First-principles data

mBEEF predicts that Sc2Cu2Al2InSn (space group No. 65) (biaxial ε∥ = +2.25%, (100) plane) has a density of states within about 0.2 eV of the Fermi level of 0.424 states/eV per atom.
GGA-PBEsol gives In3O (space group No. 167) a density of states within about 0.2 eV of the Fermi level of 0.296 states/eV per atom.
HSE06 predicts that SrYMg4Ir2 (space group No. 38) has a density of states within about 0.2 eV of the Fermi level of 0.450 states/eV per atom.
r²SCAN predicts that BaMgGa4 (space group No. 191) has a density of states within about 0.2 eV of the Fermi level of 0.459 states/eV per atom.
r²SCAN gives CoNiAgCu (space group Pmm2) (-1% uniaxial strain along [001]) a density of states within about 0.2 eV of the Fermi level of 0.654 states/eV per atom, a mean Fermi velocity of 3.914 10⁵ m/s, a spin polarisation near the Fermi level of -58.38 %, a largest spin moment on one atom of 2.087 μB, an orbital moment of the most magnetic element of 0.095 μB and an energy relative to the unstrained cell of 0.598 meV/atom.
WC gives PaAsSe (space group No. 129) a density of states within about 0.2 eV of the Fermi level of 1.558 states/eV per atom and a largest spin moment on one atom of 0.272 μB.
r²SCAN predicts that Ni2In3 (space group No. 164) (uniaxial ε_[11-20] = +1.5%, ε⊥ = 0) has a density of states within about 0.2 eV of the Fermi level of 0.323 states/eV per atom, an energy relative to the unstrained cell of 2.050 meV/atom and a uniaxial stress, positive in tension of 2.462 GPa.
HSEsol predicts that Rh5NiCu4 (space group No. 156) has a density of states within about 0.2 eV of the Fermi level of 0.766 states/eV per atom.